Calculated properties

Calculations on Sn2GeSiO8 [P-1, No. 2] with AM05 (remark: doubtful: it includes the strain energy of another functional's geometry) yield an alloy formation enthalpy from the C2/m parent compounds Ge3SiO8 and Sn3SiO8 of 10.52 meV atom⁻¹.